Calculated properties

| Crystal | Space group | System | Functional | Remark | Result |
|---|---|---|---|---|---|
| InGaSTe | P-6m2 | I substituting for Te, 1 in 8 | LDA | doubtful: it includes the strain energy of another functional's geometry | substitution energy E_sub -0.15 eV |
| tetragonal MnAu₃(100) surface | I4/mmm | 6.0-Å-thick slab | HSE06 | doubtful: it includes the strain energy of another functional's geometry | surface energy γ 1.10 J m⁻² |
| tetragonal Ir₃Ni | P4/mmm | neutral Ni antisite on the Ir site (next to 12 Ir), iridium-rich, 32 atoms/cell | PBEsol | - | ΔEf 0.11 eV |
| hexagonal Zn₄S₃Se | P6₃mc | Br on the Se site, on 1 of 6 sublattice sites | r2SCAN+rVV10 | - | calculated maximum gap around the Fermi energy 1.741 eV; calculated occupied-unoccupied gap 0.000 eV |